{"compound": "monoclinic Ge₃As₂P", "space_group": "C2/m", "method": "phonons at Γ and the response to a field (r²SCAN+rVV10)", "zero-frequency dielectric constant ε(0) given to AMSET": 13.1, "effective polar phonon energy [meV]": 29}
{"compound": "tetragonal CuHg₂AlS₄", "space_group": "I-4", "system": "temperature: 600, bands: hse06, carriers: holes, doping: 19", "method": "phonons at Γ and the response to a field (r²SCAN)", "zero-frequency dielectric constant ε(0) given to AMSET": 16.4, "effective polar phonon energy [meV]": 20}
{"compound": "α-Zn₃V₂O₈", "method": "phonons at Γ and the response to a field (r²SCAN)", "zero-frequency dielectric constant ε(0) given to AMSET": 13.1, "effective polar phonon energy [meV]": 58}
{"compound": "tetragonal Sr₃P₂", "space_group": "I-42d", "method": "phonons at Γ and the response to a field (r²SCAN+rVV10)", "zero-frequency dielectric constant ε(0) given to AMSET": 17.7, "effective polar phonon energy [meV]": 28}
{"compound": "Ba2InSbO6", "space_group": "Fm-3m", "method": "phonons at Γ and the response to a field (r²SCAN)", "zero-frequency dielectric constant ε(0) given to AMSET": 18.2, "effective polar phonon energy [meV]": 53}
{"compound": "monoclinic Cu₂ZnIn₂S₅", "space_group": "Cm", "method": "phonons at Γ and the response to a field (r²SCAN)", "zero-frequency dielectric constant ε(0) given to AMSET": 11.2, "effective polar phonon energy [meV]": 34}
{"compound": "tetragonal K₅AgI₄", "space_group": "I4/mmm", "system": "temperature: 300, carriers: holes, doping: 19", "method": "phonons at Γ and the response to a field (r²SCAN+rVV10)", "zero-frequency dielectric constant ε(0) given to AMSET": 5.3, "effective polar phonon energy [meV]": 16}
{"compound": "alpha-HgS", "method": "phonons at Γ and the response to a field (r²SCAN+rVV10)", "zero-frequency dielectric constant ε(0) given to AMSET": 16.9, "effective polar phonon energy [meV]": 18}
{"compound": "K2AgP", "space_group": "Cmcm", "method": "phonons at Γ and the response to a field (r²SCAN)", "zero-frequency dielectric constant ε(0) given to AMSET": 10.6, "effective polar phonon energy [meV]": 21}
{"compound": "trigonal MgCdTeS", "space_group": "P3m1", "method": "phonons at Γ and the response to a field (r²SCAN+rVV10)", "zero-frequency dielectric constant ε(0) given to AMSET": 8.5, "effective polar phonon energy [meV]": 33}
{"compound": "tetragonal Sc₂MoO₆", "space_group": "P4₂/mnm", "method": "phonons at Γ and the response to a field (r²SCAN)", "zero-frequency dielectric constant ε(0) given to AMSET": 52.4, "effective polar phonon energy [meV]": 77}
{"compound": "trigonal Mg₂CdO₃", "space_group": "P-3m1", "method": "phonons at Γ and the response to a field (r²SCAN)", "zero-frequency dielectric constant ε(0) given to AMSET": 13.0, "effective polar phonon energy [meV]": 73}
{"compound": "cubic Na₃TeF", "space_group": "Pm-3m", "system": "temperature: 900, bands: hse06, carriers: electrons, doping: 19", "method": "phonons at Γ and the response to a field (r²SCAN+rVV10)", "zero-frequency dielectric constant ε(0) given to AMSET": 8.8, "effective polar phonon energy [meV]": 30}
{"compound": "chalcopyrite MgSnP₂", "method": "phonons at Γ and the response to a field (r²SCAN)", "zero-frequency dielectric constant ε(0) given to AMSET": 10.6, "effective polar phonon energy [meV]": 44}
{"compound": "rhombohedral Bi₄Te₃S₃", "space_group": "R3m", "method": "phonons at Γ and the response to a field (r²SCAN+rVV10)", "zero-frequency dielectric constant ε(0) given to AMSET": 64.7, "effective polar phonon energy [meV]": 24}
{"compound": "triclinic Ba₃SrMo₄O₁₆", "space_group": "P1", "method": "phonons at Γ and the response to a field (r²SCAN+U)", "zero-frequency dielectric constant ε(0) given to AMSET": 9.5, "effective polar phonon energy [meV]": 37}
{"compound": "rhombohedral BiInSe₃", "space_group": "R3m", "method": "phonons at Γ and the response to a field (r²SCAN+rVV10)", "zero-frequency dielectric constant ε(0) given to AMSET": 38.6, "effective polar phonon energy [meV]": 20}
{"compound": "orthorhombic AgZnInTe₃", "space_group": "C222₁", "system": "temperature: 600, bands: hse06, carriers: electrons, doping: 19", "method": "phonons at Γ and the response to a field (r²SCAN+rVV10)", "zero-frequency dielectric constant ε(0) given to AMSET": 11.6, "effective polar phonon energy [meV]": 21}
{"compound": "monoclinic As₂Se₂S", "space_group": "C2/m", "method": "phonons at Γ and the response to a field (r²SCAN+rVV10)", "zero-frequency dielectric constant ε(0) given to AMSET": 74.0, "effective polar phonon energy [meV]": 21}
{"compound": "GeSi7O16", "space_group": "Immm", "method": "phonons at Γ and the response to a field (r²SCAN)", "zero-frequency dielectric constant ε(0) given to AMSET": 11.0, "effective polar phonon energy [meV]": 114}
{"compound": "MgBe2Te3", "space_group": "Cc", "method": "phonons at Γ and the response to a field (r²SCAN+rVV10)", "zero-frequency dielectric constant ε(0) given to AMSET": 8.2, "effective polar phonon energy [meV]": 45}
{"compound": "orthorhombic Cd₄Se₃S", "space_group": "Pmn2₁", "method": "phonons at Γ and the response to a field (r²SCAN+rVV10)", "zero-frequency dielectric constant ε(0) given to AMSET": 9.4, "effective polar phonon energy [meV]": 28}
{"compound": "dolomite-type MgSn(BO₃)₂", "method": "phonons at Γ and the response to a field (r²SCAN+rVV10)", "zero-frequency dielectric constant ε(0) given to AMSET": 8.0, "effective polar phonon energy [meV]": 71}
{"compound": "orthorhombic BiCuTe₂", "space_group": "Pnma", "method": "phonons at Γ and the response to a field (r²SCAN+rVV10)", "zero-frequency dielectric constant ε(0) given to AMSET": 34.9, "effective polar phonon energy [meV]": 11}